Compound & Symmetry & Case & Method & Remark & Result & measured \\
\hline
stannite Ag2ZnGeS4 & - & - & DFT-HSE06 & - & calculated band gap 1.7 eV & band gap = 2.5 eV (tetragonal) \\
YPdP & P63/mmc, hexagonal & +3% biaxial strain parallel to (0001), zero out-of-plane strain & OFR2 & - & energy relative to the unstrained cell 31.68 meV/atom; mean in-plane stress, positive in tension 8.820 GPa & - \\
Sc2Hf2O7 & Fd-3m, cubic & - & SevenNet-l3i5 (machine-learned potential) & - & shear modulus (Hill average) 82.54 GPa; Young's modulus (Hill average) 212.8 GPa; elastic constant C11 329.1 GPa; elastic constant C12 87.37 GPa; elastic constant C44 63.66 GPa; Poisson's ratio (Hill average) 0.289 & - \\
Sr2Fe3O5 & Cmmm, orthorhombic & with the lattice vectors of Sr2Cu3O5 & PBEsol+U & - & net moment 1.2 μB/atom & - \\
4H-carborundum & - & uniaxial [11-20] strain of +2.4% & PBEsol on HSE06 bands + SOC & - & electron mobility at 300 K (mean over directions) 1054 cm²/(V s); electron mobility at 300 K (along the stress) 2159 cm²/(V s); electron mobility at 300 K (across the stress, on average) 501.2 cm²/(V s); hole mobility at 300 K (mean over directions) 308.3 cm²/(V s); hole mobility at 300 K (along the stress) 165.9 cm²/(V s); hole mobility at 300 K (across the stress, on average) 379.5 cm²/(V s) & SiC (4H, P63mc): electron mobility = 400 cm²/(V s) (1e+18 carriers per cm³, approximate value); unstrained SiC (4H, P63mc): hole mobility = 115 cm²/(V s) \\
GeSi5C2 & P3m1 & - & DFT-r2SCAN & - & density of states within about 0.2 eV of the Fermi level 0.178 states/eV per atom & - \\
ScZrSnN & P-6m2, hexagonal & - & BEEF-vdW & - & volume 17 Å³/atom & - \\
Rh4Co & C2/m, monoclinic & - & DFT (LDA) & - & net moment 0.3 μB/atom & - \\
SrGa2S4 & I422 & - & r2SCAN+D3(BJ)-ATM & without LO-TO splitting & top optical phonon 406 cm-1 & - \\
Ta3MoSnP3 & Amm2 & - & r2SCAN-L & - & density of states within about 0.2 eV of the Fermi level 0.434 states/eV per atom & - \\
Ni4Au & R-3m & at 6 GPa & DFT-r2SCAN & without LO-TO splitting & top optical phonon 300 cm-1 & - \\
Si4C3Ge & P-43m & +1% biaxial strain in the (001) plane, other dimensions held & DFT-HSE06 & - & density of states within about 0.2 eV of the Fermi level 0.054 states/eV per atom & - \\